Simulation summary

the reaction MoH* + H* → Mo* + H2* on Mo(111) by harmonic transition-state theory on optB88-vdW//rev-vdW-DF2 (remark: the same calculation in rev-vdW-DF2 missed its lab check on barriers; a lower minimum lies just before the saddle; only an estimate, as no saddle converged) → base-10 logarithm of the per-site forward rate constant in s⁻¹ at 200 °C and unit coverages 2.9, base-10 logarithm of the per-site forward rate constant in s⁻¹ at 300 °C and unit coverages 4.9, base-10 logarithm of the per-site forward rate constant in s⁻¹ at 400 °C and unit coverages 6.3
cyclo[C(C(C)(CH<sub>2</sub>))CH(O)CHC(C)CHCH]* + O* → cyclo[C(C(C)(CH<sub>2</sub>))CH(O)CC(C)CHCH]* + OH* on Ru(0001) by harmonic transition-state theory on RPBE//rev-vdW-DF2 → base-10 logarithm of the per-site forward rate constant in s⁻¹ at 200 °C and unit coverages -9.4, base-10 logarithm of the per-site forward rate constant in s⁻¹ at 300 °C and unit coverages -5.3, base-10 logarithm of the per-site forward rate constant in s⁻¹ at 400 °C and unit coverages -2.5, log10 of the reverse rate coefficient in s⁻¹ per surface site at 300 °C, for unit coverages of the reacting species 7.3
CH<sub>3</sub>CH<sub>2</sub>C(O)CHCHCHCH* + O* -> CH<sub>3</sub>CHC(O)CHCHCHCH* + OH* on Rh (111) by harmonic transition-state theory on r2SCAN+rVV10//rev-vdW-DF2 (remark: the same calculation in rev-vdW-DF2 missed its lab check on barriers; the barrier may be too low, as DFT didn't follow the whole path; the slab's lower magnetic state isn't used) → base-10 logarithm of the per-site forward rate constant in s⁻¹ at 200 °C and unit coverages 3.6, base-10 logarithm of the per-site forward rate constant in s⁻¹ at 300 °C and unit coverages 5.2, base-10 logarithm of the per-site forward rate constant in s⁻¹ at 400 °C and unit coverages 6.3, log10 of the reverse rate coefficient in s⁻¹ per surface site at 300 °C, for unit coverages of the reacting species 2.2